Computed values

(2×1)-reconstructed silicon (100) surface with one chlorine atom bonded to each dimer atom, one impact of a neutral 25 eV Cl atom, perpendicular incidence, path 1.91 Å from one Si lying 1.2 Å below the top and 0.14 Å from a second Si lying 2.5 Å below the top, slab temperature 0 K, depths referenced to the highest host atom, positive downward / r2SCAN molecular dynamics (remark: one trajectory, not a mean) / kinetic energy of the slab (at 33.3 fs) 0.21 eV / kinetic energy of the slab (at 38.6 fs) 0.27 eV / kinetic energy of the slab (at 51.7 fs) 7.80 eV / kinetic energy of the slab (at 90.5 fs) 11.94 eV / kinetic energy of the slab (at 257.4 fs) 5.79 eV / kinetic energy of the slab (at 383.4 fs) 4.67 eV
reconstructed amorphous SiO₂ with OH, one impact of a neutral 25 eV Ar atom, normally incident, aimed 1.06 Å from O at depth 2.2 Å and 1.50 Å from Si at depth 2.4 Å, substrate temperature 0 K, depths relative to the highest substrate atom, negative above it / r2SCAN molecular dynamics (remark: the total energy wasn't well conserved; one trajectory, not a mean; a learned potential made the glass) / kinetic energy of the slab (at 1.2 fs) 0.00 eV / kinetic energy of the slab (at 7.1 fs) 0.00 eV / kinetic energy of the slab (at 13 fs) 0.02 eV / kinetic energy of the slab (at 19 fs) 0.63 eV / kinetic energy of the slab (at 22.9 fs) 2.73 eV / kinetic energy of the slab (at 27.1 fs) 6.12 eV
bare (1̄11)-oriented monoclinic HfO₂ surface, one impact of a neutral 50 eV Ar atom, incident at 75° from the normal, on a line that passes 0.52 Å from O at the top and 1.84 Å from Hf 0.9 Å below the top, slab at 0 K, depths below the host's highest atom, negative above it / r2SCAN molecular dynamics (remark: one trajectory, not a mean) / kinetic energy of the slab (at 0.8 fs) 0.00 eV / kinetic energy of the slab (at 5 fs) 0.00 eV / kinetic energy of the slab (at 9.2 fs) 0.00 eV / kinetic energy of the slab (at 13.4 fs) 0.00 eV / kinetic energy of the slab (at 17.6 fs) 0.00 eV / kinetic energy of the slab (at 21.7 fs) 0.00 eV